Simulation summary

SevenNet-0 (machine-learned potential) predicts that NaAgLi2S2 [P-4m2] has an energy relative to the composition-weighted average of NaLiS and AgLiS in their F-43m forms of -11.23 meV per atom.